Simulation summary

Compound	Space group	Theory	Result
tetragonal Mo2Ni9Zn	P4/mmm, no. 123	r²SCAN	ε_2^inter(0.5 eV) 57; ε_2^inter(0.75 eV) 64; ε_2^inter(1 eV) 58; ε_2^inter(1.25 eV) 55; ε_2^inter(1.5 eV) 56; ε_2^inter(2 eV) 41
hexagonal Na5AgP2	P6_3/mmc, no. 194	HSE06	calculated lowest direct bandgap 1.24 eV; calculated band gap including spin-orbit coupling 1.21 eV
triclinic C20H17NO	P-1, no. 2	r2SCAN+rVV10 shifted to the HSE06 gap	refractive index at 589 nm in a direction 36° from the a axis 1.67; refractive index at 589 nm for light polarized at 29° to b 1.94; refractive index n for 589 nm light polarised at 16° to the c axis 2.01
monoclinic C3H6N7NaO2	C2/c, no. 15	r2SCAN+rVV10	energy offset between the first and second valence bands 0.11 eV